Calculated properties

We ran HSE06 on TaNb2MoCo8 (space group P3m1) (remark: doubtful) and found that its volume is 13.3 Å³/atom.
When B20 PtAl (space group P2_13) (+1.5% uniaxial strain along [110]) is calculated with r2SCAN+SOC, the D(E) averaged from about 0.2 eV below to about 0.2 eV above EF is 0.192 states/eV per atom, the total energy per atom referenced to zero strain is 2.125 meV/atom and the longitudinal stress in uniaxial tension (+) or compression (−) is 3.070 GPa.
When Fe4SnC2Se (space group P-6m2) is calculated with PBEsol+SOC, the net spin moment is 0.58 Bohr magnetons per atom.
When Ti2Co3NiSi4 (space group C222) is calculated with HSE06, the formation energy from the elements is -0.50 eV/atom.